Calculations on NiAgAl2 (space group R3m, no. 160) with PET-OMat-S (machine-learned potential) yield a formation energy of -0.08 eV/atom. Calculations on BaSrZr2O6 (space group P4/mmm, no. 123) (+3.6% biaxial strain parallel to (001)) with DFT (PBEsol) yield a calculated smallest direct gap of 3.081 eV. With SCAN, we obtain for ScInGa2Se6 (space group R3, no. 146) a calculated band gap of 0.90 eV. With MACE-MPA-0 (machine-learned potential), we obtain for kagome LuMn6Sn6 (space group P6/mmm) (+1% biaxial strain in the (0001) plane) a volume of 18.5 Å³/atom. Calculations on Ta2Si (space group I4/mcm) with DFT (PBEsol) yield a formation energy of -0.60 eV/atom. Experimentally, it has a formation enthalpy of -30 kcal/mol (298 K). Calculations on TaNb (space group Cmmm, no. 65) (applied [010]–[001] shear of +2.25%) with SevenNet-l3i5 (machine-learned potential) yield an energy relative to the unstrained cell of 0.996 meV/atom and a shear stress of 0.769 GPa. With DFT (PBEsol), we obtain for In4PAs3 (space group Pmm2, no. 25) (-2.4% biaxial strain parallel to (001)) a longest distance from As to its first shell of neighbours of 2.622 Å and a strain normal to the (001) plane of 2.650 %. Calculations on AgNiAsCl (space group R3m, no. 160) (+1.6% equibiaxial strain in (0001), other strain components zero) with DFT (PBE) yield a mean distance to the nearest neighbour of 2.480 Å, a shortest distance from Cl to its first shell of neighbours of 2.493 Å and a longest distance from Cl to its first shell of neighbours of 2.633 Å.